Formula & Case & Functional & Remark & Result \\
\hline
I-covered Ge(100) at 4.7 I atoms/nm², starting from the clean p(2×2) buckled-dimer surface & surface area of 1.28 nm² per cell & r2SCAN+rVV10 & - & Bader charge state (average net charge) of newly added I attached to 1 Ge -0.30 e; average I–Ge distance for added I with 1 bonded Ge neighbours 2.526 Å \\
O/Rh(111) with 1.3 O atoms nm⁻² adsorbed on the originally clean surface & surface area of 0.75 nm² per cell & r2SCAN+rVV10 & its electronic state is in doubt; r2SCAN+rVV10's magnetism here may be an artefact & mean Bader charge on adsorbed O coordinated to 3 Rh at the fcc site -0.79 e; mean bond length d_O–Rh of an fcc-site O adatom bonded to 3 Rh 1.978 Å \\